First-principles data

| formula | symmetry | case | theory | remark | result |
|---|---|---|---|---|---|
| orthorhombic BaClCs2I3 | Immm | - | PBEsol | without LO-TO splitting | highest phonon wavenumber at q = 0 (without LO–TO splitting) 224 cm^-1 |
| trigonal BiGeI6Tl | P312 | - | PBEsol | without LO-TO splitting | highest phonon wavenumber at q = 0 (without LO–TO splitting) 141 cm^-1 |
| trigonal Nb3S8Ti | P-3m1 | biaxial ε∥ = -1%, (0001) plane | HSE06+D3(BJ) | - | density of states within about 0.4 eV of the Fermi energy 0.317 states/eV per atom |
| trigonal Al4As3Ga2N3 | P3m1 | -1.6% strain applied along the [1-100] axis | PBEsol | - | mean lateral strain ε_lat 0.472 % |
| monoclinic MoS5Se3Sn3 | Cm | - | PBEsol | - | atomic volume 23.9 Å3/atom |
| HgGa4As4S | R3m | - | HSE06 | - | unit-cell parameter a 4.032 Å; unit-cell parameter c 49.84 Å; mass density 5.759 g/cc; average nearest-neighbor distance 2.436 Å; shortest Hg–neighbor distance in the first coordination shell 2.554 Å; longest Hg bond length in the first coordination shell 2.607 Å |
| tetragonal GeInTi2 | P4/mmm | - | MS1 | - | ΔHf -0.41 eV per atom |
| tetragonal calcium thioaluminate | I422 | - | PBEsol | - | unit-cell parameter a 7.114 Å; unit-cell parameter c 5.859 Å; mass density 2.490 g/cc; average nearest-neighbor distance 2.369 Å; shortest Ca–neighbor distance in the first coordination shell 3.016 Å; longest Ca bond length in the first coordination shell 3.016 Å |
| SrBa3Au4 | P3m1 | - | PBEsol | - | lowest optical-branch frequency at the BZ center (negative for an imaginary mode) 11.78 cm^-1 |
| orthorhombic Ag3Cu4Hf4Pd | Fmm2 | - | r2SCAN | - | atomic volume 16.5 Å3/atom |
| cubic CoRhTa4 | F-43m | - | SevenNet-l3i5 (machine-learned potential) | not the ground state | lowest optical-branch frequency at the BZ center (negative for an imaginary mode) -105.9 cm^-1 |
| orthorhombic triuranium octoxide | Cmmm | biaxial ε∥ = +0.75%, (010) plane | PBEsol | - | total magnetic moment per atom 0.18 μB per atom |
| monoclinic HfMoTe8Zr2 | C2/m | - | rev-vdW-DF2 | - | ΔHf -0.64 eV per atom |
| hexagonal Ba2Cl6Sr | P-62m | - | PBEsol | without LO-TO splitting | highest phonon wavenumber at q = 0 (without LO–TO splitting) 228 cm^-1 |
| FePt6Zn | P4/mmm | - | rSCAN | - | density of states within about 0.2 eV of the Fermi energy 0.698 states/eV per atom; spin polarization near EF 7.52 %; largest local magnetic moment (spin contribution) 3.460 μB |
| U2NiZnSn2 | P-6m2 | +1% biaxial strain in the (0001) plane | PBEsol+SOC | - | density of states within about 0.2 eV of the Fermi energy 1.585 states/eV per atom; largest local magnetic moment (spin contribution) 2.098 μB; largest magnitude of the atomic orbital moment μL 1.057 μB |